Simulation summary

compound & space group & case & method & result & lab value \\
\hline
Y2CuO2I3 & Pm & - & r2SCAN+rVV10 & D_calc 5.44 g cm⁻³; E_compound − E_competing phases 45 meV atom⁻¹; atomisation energy per atom 5.15 eV per atom & - \\
ZnGaTeI & P-3m1 & - & r2SCAN+rVV10 & D_calc 5.21 g cm⁻³; E_compound − E_competing phases 89 meV atom⁻¹; atomisation energy per atom 2.57 eV per atom & - \\
AcRh2 & Fd-3m & - & r2SCAN & D_calc 12.09 g cm⁻³; E_compound − E_competing phases -39 meV atom⁻¹; atomisation energy per atom 5.39 eV per atom; density of states at the Fermi energy 0.45 per eV per atom & - \\
LaGeAs & P2_1/m & spin-paired calculation & r2SCAN & D_calc 6.21 g cm⁻³; atomisation energy per atom 4.63 eV per atom; density of states at the Fermi energy 0.13 per eV per atom & - \\
HfNb4Sb3Te & Cm & - & r2SCAN & D_calc 8.68 g cm⁻³; E_compound − E_competing phases 52 meV atom⁻¹; atomisation energy per atom 5.11 eV per atom; density of states at the Fermi energy 0.34 per eV per atom & - \\
SmPd2Pb & Fm-3m & - & r2SCAN & D_calc 11.45 g cm⁻³; E_compound − E_competing phases 28 meV atom⁻¹; density of states at the Fermi energy 0.57 per eV per atom & - \\
gamma-indium sulphide & P-3m1 & - & r2SCAN+rVV10 & D_calc 4.78 g cm⁻³; E_compound − E_competing phases 35 meV atom⁻¹; atomisation energy per atom 3.64 eV per atom & density 4.8 g/cm³ (γ, layered, stabilised with Sb); In2S3 (I41/amd): cohesive energy 3.45 eV per atom (heats of formation) \\
dipotassium tetraiodozincate (K2ZnI4) & P2_1/m & - & r2SCAN+rVV10 & D_calc 3.87 g cm⁻³; E_compound − E_competing phases -10 meV atom⁻¹; atomisation energy per atom 2.60 eV per atom & - \\